r²SCAN predicts that V5Ni4P4 (space group I4/m) has a magnetic moment per atom of 0.00 μB per atom. r2SCAN+rVV10 gives the cubic C(111)/SiC₂N₄(111) interface a shortest distance across the interface of 1.43 Å. r2SCAN+rVV10 predicts that TiN(001) on TiO2(101) (rutile structure) (remark: this method failed a lab check: a work of adhesion's change between two substrates) has a work of separation of 1.14 J/m², an adhesion energy Wad (capped at twice the metal's surface energy) of 1.14 J/m² and a Young's contact angle of 111 degrees. r2SCAN+rVV10 predicts that the HfSi(110)/AlN(101̄0) interface, lattice match 2 (remark: this method failed a lab check: work of separation) has a work of separation of 2.13 J/m².